Calculated properties

HSE06, as a correction to r²SCAN predicts that the (110) facet of β-magnesium molybdate has a HSE06 electron affinity of 2.65 eV and a HSE06 ionization potential of the most stable surface of 8.04 eV.

HSE06, as a correction to r²SCAN gives the (001) surface of RbSc3Ta2W2O16 (C2/m) a HSE06 electron affinity of 3.03 eV and a HSE06 ionization potential of the most stable surface of 7.48 eV.

HSE06, as a correction to r²SCAN gives the (010) facet of orthorhombic bismuth tantalate a HSE06 electron affinity of 1.36 eV and a HSE06 ionization potential of the most stable surface of 5.90 eV.

HSE06, as a correction to r²SCAN predicts that the (001) facet of monoclinic K2Ra2BaO4 (Cm, no. 8) has a HSE06 electron affinity of 0.42 eV and a HSE06 ionization potential of the most stable surface of 2.69 eV.

HSE06, as a correction to r²SCAN gives the (010) surface of BaSr5V2O8(AsO4)2 (P-1) (remark: about 2.4 eV more on a face of like energy) a HSE06 electron affinity of 0.19 eV and an IP_HSE06 of 5.70 eV.

HSE06, as a correction to r²SCAN predicts that the (100) surface of BaCuAl3N4 (P-1) has a HSE06 electron affinity of -0.54 eV and a HSE06 ionization potential of the most stable surface of 2.33 eV.

HSE06, as a correction to r²SCAN+U predicts that the (0001) facet of rhombohedral Ra3Mo2O9 (R-3m, no. 166) (remark: about 1.6 eV more on a face of like energy; the crystal distorts in a learned potential) has a HSE06 electron affinity of 2.01 eV and an IP_HSE06 of 5.31 eV.

HSE06, as a correction to r²SCAN predicts that the (10-11) facet of hexagonal RbLiO (P6_3/mmc, no. 194) has a HSE06 electron affinity of -2.05 eV and a HSE06 ionization potential of the most stable surface of 1.79 eV.

HSE06, as a correction to r²SCAN gives the (100) facet of tetragonal lanthanum arsenate (I4_1/amd, no. 141) a HSE06 electron affinity of 2.48 eV and an IP_HSE06 of 8.64 eV.

HSE06, as a correction to r²SCAN predicts that the (013) facet of orthorhombic actinium sulfide (Pnma, no. 62) has a HSE06 electron affinity of 3.00 eV and a HSE06 ionization potential of the most stable surface of 4.96 eV.

HSE06, as a correction to r²SCAN gives the (121) facet of monoclinic Gd2MgHfO6 (P2_1/m, no. 11) (remark: about 1.3 eV less on a face of like energy) a HSE06 electron affinity of 1.24 eV and an IP_HSE06 of 7.31 eV.

HSE06, as a correction to r²SCAN gives the (103) facet of tetragonal K3DySc2O6 (I-42d, no. 122) (remark: 4f levels left out) a HSE06 electron affinity of 0.14 eV and a HSE06 ionization potential of the most stable surface of 5.04 eV.

HSE06, as a correction to r²SCAN predicts that the (011) facet of triclinic Sr2MoO5 (P1, no. 1) (remark: a learned potential puts a cut that couldn't be used 0.11 J/m² lower) has a HSE06 electron affinity of 3.36 eV and an IP_HSE06 of 6.85 eV.

HSE06, as a correction to r²SCAN gives the (001) facet of monoclinic cesium hydrogen selenide (P2_1/m, no. 11) a HSE06 electron affinity of 1.32 eV and a HSE06 ionization potential of the most stable surface of 4.98 eV.

HSE06, as a correction to r²SCAN predicts that the (11-20) facet of trigonal Sr5LaAlHf3Ge2O18 (P3, no. 143) has a HSE06 electron affinity of 1.00 eV and an IP_HSE06 of 7.41 eV.

HSE06, as a correction to r²SCAN predicts that the (001) surface of GaNbO4 (C2/m) has a HSE06 electron affinity of 3.00 eV and an IP_HSE06 of 8.21 eV.